{"compound": "Rh self-diffusion in bulk fcc Rh", "method": "DFT-PBEsol", "remark": "the same calculation in r2SCAN missed its lab check", "migration barrier of the Rh vacancy [eV]": 2.03, "migration barrier of the Rh self-interstitial [eV]": 0.18}
{"compound": "dissociation of LiH⁻ into Li and H⁻ in the gas phase", "method": "ωB97M-V//ωB97X-D3(BJ)", "remark": "not checked against measurements; more diffuse functions might bind the anion more", "dissociation energy at 0 K [eV]": 1.87}
{"compound": "α-cristobalite SiO₂(101) slab terminated by 2.4 Me3SiO and 2.4 OH groups per nm² of surface", "system": "Cl atom (bonded to Si of the surface) of reacted Cl2 (split into CH3Cl (with CH3 from the slab, with no bond to the surface) and Cl (on Si)), coverage 0.61 per nm²", "method": "r²SCAN on r²SCAN+rVV10 geometries", "remark": "one of several forms of this termination; other products may be lower", "Bader charge of Cl (ground state) [e]": -0.77, "Bader charge of Cl (with the core hole, counting its charge) [e]": 0.02, "adsorbate's gain of Bader electrons with the core hole (which overstates the charge transfer)": 0.24}
{"compound": "the reaction Ti(CH3CH(CH2)CH3)Cl3* → Ti(CH3C(CH2)CH3)Cl3* + H* on Al-terminated γ-TiAl(110)", "method": "optB88-vdW//rev-vdW-DF2", "remark": "the same calculation in rev-vdW-DF2 missed its lab check; further bonds break past the saddle", "activation barrier from the adsorbed reactant [eV]": 0.73}